Calculated properties

o-HfO$_2$ (space group Pca2$_1$, no. 29), Zr$_{Hf}$–H$_{i}$ complex, charge state -1, C1 symmetry / RPBE at r2SCAN's lattice / shortest H–Hf bond length at the defect 1.956 Å